Simulation summary

We ran rev-vdW-DF2 on SiHOC(CF3)(CHC(CF3)(O)) on the (0001) surface of ruthenium and found that its net Bader charge of the adsorbate is -0.66 e, its ΔΦ upon adsorption (1 adsorbate per 1.59 nm²) is 0.19 eV and its highest harmonic vibrational frequency of the adsorbate is 3006 1/cm.
We ran LDA on r2SCAN+rVV10 geometries on a w-GaN(0001) capacitor (Pt(111) electrodes, shorted, V = 0) (single-domain film of 8 cation layers, abrupt interfaces, fcc-Pt coherently strained to the film) (remark: not checked against measurements) and found that its E⊥ in the film (normal to the film plane, negative if opposing P) is 0.4 MV/cm.
When a free pair of neutral hydrogen and iron atoms (collision: head-on, energy: CM frame, electronic state: lowest found) is calculated with scalar-relativistic LDA (remark: not checked against measurements), the internuclear separation at closest approach for E = 1 eV is 1.009 Å, the internuclear separation at closest approach for E = 3 eV is 0.937 Å, the internuclear separation at closest approach for E = 10 eV is 0.790 Å, the internuclear separation at closest approach for E = 30 eV is 0.612 Å, the internuclear separation at closest approach for E = 100 eV is 0.4249 Å and the internuclear separation at closest approach for E = 300 eV is 0.2816 Å.
We ran RPBE ΔSCF on r2SCAN+rVV10 geometries on an F atom (bonded to 3 Mo of the surface; one of 6 alike) of reacted SF6 (split into S (on Mo) and 6 × F (on Mo)) on bare (110)-oriented molybdenum surface (surface concentration Γ = 0.89 nm⁻²) (remark: its lab check passed, but had no case like this; other products may be lower) and found that its F 1s core-level binding energy (CLBE, Fermi-level reference, aligned to one measured peak) is 684.60 eV.
When a free-standing (110) film of 8 cation layers cut from monoclinic (P21/c) ZrO2 (with 2 H2O taken up on each face per 39 Å² cell) is calculated with r2SCAN+rVV10 (remark: not checked against measurements), the diagonal component of the surface stress tensor along the 5.29 Å cell edge (tension positive) is -0.51 N/m, the surface stress in the in-plane direction orthogonal to the 5.29 Å edge of the surface cell (positive values tensile) is 0.69 N/m and the shear surface stress abs(f12) (axis 1 along the 5.29 Å lattice vector) is 0.03 N/m.
We ran r2SCAN with HSE06 band edges on chromium in an interstitial position (Cr_i) in zincblende boron monophosphide [F-43m] (at the chemical-potential limit giving the lowest formation energy, Δμ(Cr) = -0.47 eV (elemental reference)) (remark: a lower state may be missing; not checked against measurements) and found that its formation energy in the +1 charge state with the Fermi level at the valence band maximum is 3.82 eV, its formation energy in the 0 charge state with the Fermi level at the valence band maximum is 4.58 eV, its formation energy in the -1 charge state with the Fermi level at the valence band maximum is 6.55 eV, its formation energy in the -2 charge state with the Fermi level at the valence band maximum is 9.18 eV and its defect formation enthalpy with the Fermi energy at midgap is 4.58 eV.
We ran CCSD(T)//ωB97X-D3(BJ) on the reaction C2F(g) → C2(g) + F(g) (parent molecule: fluoroethynyl radical) (remark: not checked against measurements) and found that its bond dissociation energy at 0 K is 4.65 eV.
We ran DFT (r2SCAN) on an O atom (bonded to 2 In and 2 Zn; 3.24 Å from the defect) at an O vacancy holding one H (charge +1; as H on metal; the missing O was bonded to 3 In; nearest metals In at 2.1 Å, In at 2.1 Å, In at 2.6 Å, In at 3.3 Å and Zn at 3.5 Å) in a-InGaZnO (In:Ga:Zn = 2:1:2) (remark: not checked against measurements; a learned potential made the glass; without the cell's charged background, about 0.2 eV higher per unit of positive charge; with the core hole its sign may differ) and found that its initial-state ΔBE(O 1s) vs. the O mean in the defect-free film is -0.33 eV and its initial-state chemical shift of the O 1s XPS binding energy from the same atom's defect-free value is 0.02 eV.
We ran ωB97M-V/SMD//B3LYP-D4 on the aqueous oxidation of the Ge-H bond of Ge(SiH3)(OH)2-H (a cluster model of SiGe) by HO2⁻ (3 further explicit waters, etchant at 1 mol/L, one-step oxidation) (remark: this method missed its lab check; probably too high, as this functional overestimates saddles with a long O-O bond; ωB97M-V's barriers for Ge and SiGe are far above those from measured etch rates) and found that its ΔG‡ at 25 °C (maximum rise in G from the reactants or any prior minimum) is 100.9 kJ mol⁻¹, its log10 of the per-bond transition state theory rate in s⁻¹ at 25 °C in 1 M etchant is -4.9 and its log10 of the bimolecular Eyring rate constant per bond (L mol⁻¹ s⁻¹, 25 °C, dilute limit) is -4.9.
We ran r2SCAN+rVV10//rev-vdW-DF2 on the reaction N(CH3)2* + N2H4* → HN(CH3)2* + NH2NH* on W(110) (remark: the same calculation in rev-vdW-DF2 missed its lab check) and found that its activation energy relative to the separately adsorbed reactants is 0.61 eV.
We ran harmonic transition-state theory on rev-vdW-DF2 on cyclo[C(CH2)CCHCHCH]* → cyclo[C(CH2)CCCHCH]* + H* on the Sc/Si-terminated ScSi(010) surface (axes c < a < b) (remark: this method missed its lab check on barriers) and found that its log10 of the forward rate coefficient in s⁻¹ at 200 °C is -0.5, its log10 of the forward rate coefficient in s⁻¹ at 300 °C is 1.9, its log10 of the forward rate coefficient in s⁻¹ at 400 °C is 3.6 and its lg(k_rev/s⁻¹) at 300 °C, site-normalised, unit coverages is 2.3.
When a Zn atom (bonded to 5 O; 3.89 Å from the defect) at an O vacancy holding two H (charge +2; as one H on metal and a hydroxyl; the missing O was bonded to 2 In and 1 Ga; nearest metals Ga at 1.7 Å, In at 2.1 Å, Zn at 3.2 Å, In at 3.3 Å and Zn at 3.4 Å) in a-InGaZnO (In:Ga:Zn = 5:1:6) is calculated with LAK on r2SCAN geometries (remark: such values missed their lab check; a learned potential made the glass), the ⁶⁷Zn quadrupole coupling constant (C_Q) is 15.9 MHz.